| Formula | Space group | System | Method | Remark | Mean electron effective mass [electron masses] |
|---|---|---|---|---|---|
| MgCd3Zn2Te6 | Cm | - | DFT-r2SCAN | - | 0.12 |
| BiSbSSe2 | P2/m | - | r2SCAN+D3(BJ) | - | 0.15 |
| WSSe | Pmma | sheet, 2 layers | rVV10 | doubtful | 0.48 |
| Li4V4Os4SnPb3 | P-43m | - | DFT-r2SCAN | doubtful | 0.81 |